r²SCAN+rVV10 predicts that Rb3Au3Sb2 in R-3m has a density of 7.02 g/cm³, an energy above competing phases of -35 meV/atom and a cohesive energy of 2.95 eV/atom.

r²SCAN+rVV10 predicts that CrPSe₃ in P1̄, triclinic has a density of 4.79 g/cm³, an energy above competing phases of 24 meV/atom and a cohesive energy of 3.53 eV/atom.

DFT (PBE) gives ScTi4PdBi2 in I4/mcm a density of 7.99 g/cm³, an energy above competing phases of 163 meV/atom, a cohesive energy of 4.48 eV/atom and a states at Fermi level of 1.38 per eV per atom.

r²SCAN+rVV10 gives intermetallic Cs₂LiYBi₂ in P4̄m2, tetragonal a density of 5.43 g/cm³, an energy above competing phases of -28 meV/atom and a cohesive energy of 2.90 eV/atom.

r2SCAN meta-GGA gives Ni₉Zn₇B₄ (nickel zinc boride) in Pm, monoclinic a density of 8.13 g/cm³, an energy above competing phases of 31 meV/atom, a cohesive energy of 4.08 eV/atom and a states at Fermi level of 0.36 per eV per atom.

r²SCAN+rVV10 predicts that LuBiTeS2 in R3m has a density of 7.06 g/cm³, an energy above competing phases of 66 meV/atom and a cohesive energy of 4.43 eV/atom.

r2SCAN meta-GGA gives BaNi₂P₂ (barium nickel phosphide) in I4/mmm, tetragonal a density of 5.72 g/cm³, an energy above competing phases of -6 meV/atom, a cohesive energy of 4.51 eV/atom and a states at Fermi level of 0.66 per eV per atom.

r²SCAN+U predicts that FeO (iron oxide) in C2/c, monoclinic has a density of 5.67 g/cm³ and an energy above competing phases of 93 meV/atom. Measurements on FeO (wüstite, NaCl type, Fm-3m) find a density of 5.7 g/cm³ (iron-deficient Fe1-xO).

r2SCAN meta-GGA predicts that Hf2Nb7B2C9 in Cmmm has a density of 8.61 g/cm³, an energy above competing phases of 65 meV/atom, a cohesive energy of 7.60 eV/atom and a states at Fermi level of 0.24 per eV per atom.

r2SCAN meta-GGA gives NaTaO₂ (sodium tantalum oxide) in R3m, rhombohedral a density of 8.96 g/cm³, an energy above competing phases of 41 meV/atom and a cohesive energy of 6.09 eV/atom.

r2SCAN meta-GGA gives intermetallic RbInGa₂ in Imm2, orthorhombic a density of 4.96 g/cm³, an energy above competing phases of 41 meV/atom, a cohesive energy of 2.40 eV/atom and a states at Fermi level of 0.00 per eV per atom.

r²SCAN+U predicts that VHPO₄ in Cmc2₁, orthorhombic has a density of 3.45 g/cm³.